Computed values

- RbMgBiCl6 (#149), neutral Cl(i) defect, 27-atom supercell, referenced to the pure elements: LDA (remark: doubtful: it includes the strain energy of another functional's geometry) defect formation energy 0.72 eV